crystal  space group  system  theory  maximum spin magnetic moment on a single atom [Bohr magnetons]
Cs2LiCrH6  P-3m1  spins alternating (10-11) planes  ωB97X  2.949